Calculated properties

When Ta3V4ReO20 (space group Pm) is calculated with PBE+U, the largest spin moment on one atom is 0.990 μB.
We ran r2SCAN on NaMnGe3O8 (space group P-1) and found that its largest spin moment on one atom is 3.650 μB.
When GdInN2 (space group R-3m) (+3% biaxial strain in the (0001) plane, other dimensions held) is calculated with PBE, the largest spin moment on one atom is 6.755 μB, the energy relative to the unstrained cell is 27.35 meV/atom and the mean in-plane stress, positive in tension is 9.838 GPa.
We ran PBEsol on NiAs2O4 (space group P4_2/mbc) and found that its largest spin moment on one atom is 1.549 μB.